Simulation summary

- HILa$_{2}$Se$_{2}$ (Pmm2): HSE06@PBE calculated minimum direct band gap 1.307 eV